Simulation summary

| Crystal | Symmetry | Method | Result |
|---|---|---|---|
| monoclinic KSbI4 | C2/m, monoclinic | r2SCAN+rVV10 | single-crystal elastic constant C46 -0.3 GPa |
| monoclinic Ca2CrNbO6 | P21/c, monoclinic | HSE06 | largest sphere-integrated Cr moment magnitude 2.43 μ_B |
| orthorhombic BaIrIn3 | Pnma, orthorhombic | r2SCAN | number of 5p electrons per barium atom in filled states 5.9; normalized first moment of the occupied Ba 5p projected density of states about E_F -13.75 eV; number of 5d electrons per iridium atom in filled states 8.2; normalized first moment of the occupied Ir 5d projected density of states about E_F -2.30 eV; number of 5s electrons per indium atom in filled states 1.2; normalized first moment of the occupied In 5s projected density of states about E_F -5.47 eV |
| monoclinic La2YScO6 | P21/c, monoclinic | r2SCAN | rigidity modulus 72.8 GPa; modulus of elasticity 189 GPa; Poisson's ratio ν 0.30; ρ_calc 5.90 g cm⁻³; B 155 GPa; universal anisotropy factor A_U 0.10 |
| orthorhombic YRhC2 | Amm2, orthorhombic | r2SCAN | number of 4d electrons per yttrium atom in filled states 1.8; normalized first moment of the occupied Y 4d projected density of states about E_F -3.71 eV; number of 4d electrons per rhodium atom in filled states 8.1; normalized first moment of the occupied Rh 4d projected density of states about E_F -2.96 eV; number of 2p electrons per carbon atom in filled states 3.2; normalized first moment of the occupied C 2p projected density of states about E_F -5.34 eV |
| orthorhombic GdCmZr2O7 | Imma, orthorhombic | HSE06 | theoretical energy gap 4.20 eV |
| La5Gd3O12 | P1 | r2SCAN | magnetization M 0.35 μB per atom |
| orthorhombic RuIr3O8 | Immm, orthorhombic | r2SCAN | size of the spin moment per ruthenium atom with spin-orbit interaction included 0.44 μ_B; spin contribution to the total magnetic moment with SOC 0.58 μB per formula unit |
| monoclinic Sr2Pt(OH)8 | P21/c, monoclinic | r2SCAN | E_form -1.52 eV atom⁻¹ |
| tetragonal Rb2NaCmF6 | I4/m, tetragonal | r2SCAN | average Bader volume per Rb atom 26.1 Å^3; average Bader volume per Na atom 7.9 Å^3; Bader basin volume averaged over Cm sites 17.3 Å^3; average Bader volume per F atom 17.2 Å^3 |
| rhombohedral Sc8Ge3SeS4 | R-3m, rhombohedral | r2SCAN | number of 3d electrons per scandium atom in filled states 1.8; normalized first moment of the occupied Sc 3d projected density of states about E_F -3.01 eV; number of 4s electrons per germanium atom in filled states 1.4; normalized first moment of the occupied Ge 4s projected density of states about E_F -8.67 eV; number of 4p electrons per germanium atom in filled states 3.4; normalized first moment of the occupied Ge 4p projected density of states about E_F -2.10 eV |
| tetragonal Na4Li2SnO5 | I4mm, tetragonal | r2SCAN | E_form -1.77 eV atom⁻¹ |
| AuCu3-type ThSn3 | Pm-3m, cubic | r2SCAN | DOS at the Fermi level 0.69 per eV per atom |
| TlPuGe2Br8 | P-1 | r2SCAN+rVV10 shifted to the HSE06 gap | real part of the refractive index at 589 nm with the electric field 41° off the a axis 2.01; n (λ = 589 nm, E at 14° to c) 2.09; n(589 nm) at 39° from the b axis 2.13 |
| monoclinic CoZnSn | P21/m, monoclinic | r2SCAN | electronic density of states N(E_F) with SO coupling 0.40 per eV per atom |
| monoclinic CsCd(SCN)3 | P21/c, monoclinic | r2SCAN | ΔE_hull 199 meV/atom; cohesive energy of the solid 4.53 eV atom⁻¹; ρ_calc 2.81 g cm⁻³ |
| orthorhombic ZrZnIn | Cmmm, orthorhombic | r2SCAN | V_zz at the Zr nucleus 4.39 ×10²¹ V/m²; η_Q(Zr) 0.91; magnitude of C_Q(Zr) 18.7 MHz; highest nuclear quadrupole resonance frequency of zirconium 5.02 MHz; V_zz at the In nucleus 12.5 ×10²¹ V/m²; η_Q(In) 0.91 |
| rhombohedral Ag2TeCl6 | R-3, rhombohedral | r2SCAN + spin-orbit coupling | spin-splitting energy ΔE (VB) 0.00 meV; valence-band spin-splitting constant 0.00 eV Å; energy separation of the spin-split conduction bands 0.00 meV; CB spin-splitting coefficient α 0.00 eV Å |
| tetragonal Y5Rh4Au | P4/mmm, tetragonal | r2SCAN | bulk elastic modulus 111 GPa |
| orthorhombic Cs2LiScBi2 | Ibam, orthorhombic | r2SCAN+rVV10 | density-of-states mass of conduction electrons 4.1 m₀; conduction band effective density of states N_c at room temperature 2.1e+20 cm⁻³; splitting between the lowest and second-lowest conduction bands 0.02 eV; effective mass of holes 0.81 m₀; m_dh* 1.6 m₀; 300 K effective density of valence-band states N_V 4.9e+19 cm⁻³ |
| tetragonal Tl5AuCl4 | I4/m, tetragonal | r2SCAN+rVV10 | energy spacing of the two uppermost valence bands 1.46 eV |
| monoclinic Ca3Cu8Ga3 | C2/m, monoclinic | r2SCAN | DOS at the Fermi level 0.41 per eV per atom |
| rhombohedral RbLuSe2 | R-3m, rhombohedral | r2SCAN+rVV10 | V_zz at the Rb nucleus -6.24 ×10²¹ V/m²; η_Q(Rb) 0.00; magnitude of C_Q(Rb) 20.1 MHz; highest nuclear quadrupole resonance frequency of rubidium 10.1 MHz; V_zz at the Lu nucleus 2.44 ×10²¹ V/m²; η_Q(Lu) 0.00 |
| orthorhombic perovskite thulium orthoferrite | - | r2SCAN+U | average Bader volume per Tm atom 11.9 Å^3; average Bader volume per Fe atom 7.3 Å^3; average Bader volume per O atom 11.9 Å^3 |
| trigonal Ba6AuN | P-31m, trigonal | r2SCAN+rVV10 | theoretical energy gap 0.00 eV |
| orthorhombic Ca7Ag2Au2 | Imm2, orthorhombic | r2SCAN | unscreened free-carrier plasma energy ħω_p 3.27 eV; minimum unscreened plasma energy over polarizations 3.06 eV; position of the lowest plasmon resonance 4.01 eV; width Δ(ħω) of the transparency band above the plasmon 0.00 eV; plasmonic figure of merit −ε′/ε″ at 633 nm 1.4; fraction of incident sunlight absorbed by an opaque specimen 29 % |
| orthorhombic Mg2MnGaN4 | Pmn21, orthorhombic | r2SCAN | volume per atom 11.7 Å3/atom |
| orthorhombic Pd4GeP | Pnma, orthorhombic | r2SCAN | E_form -0.49 eV atom⁻¹ |
| monoclinic Na2Bi(CO3)(PO4) | P21/m, monoclinic | r2SCAN shifted to the HSE06 gap + spin-orbit coupling | direct-transition absorption onset at α = 1 × 10⁴ cm⁻¹ 4.44 eV; theoretical E_onset − E_g 0.06 eV; direct-transition absorption onset at α = 10 × 10⁴ cm⁻¹ 4.55 eV; coefficient of direct absorption for 589 nm light 0.00 per μm; theoretical maximum power conversion efficiency of a 0.5 μm thick solar cell from direct absorption 0.0 % |
| rhombohedral Ba2Ta3WO12 | R-3m, rhombohedral | r2SCAN+U | number of 2p electrons per oxygen atom in filled states 5.0; centroid of the occupied O 2p PDOS (E_VBM = 0) -4.13 eV |
| rhombohedral CaPd(CO3)2 | R-3, rhombohedral | r2SCAN shifted to the HSE06 gap | index of refraction at 589 nm for light polarized perpendicular to the c-axis 1.96; refractive index along the c axis at 589 nm 1.70 |
| CoCr2Se4 | C2/m | r2SCAN | maximum local spin magnetic moment μ_spin within a sphere 2.81 μ_B |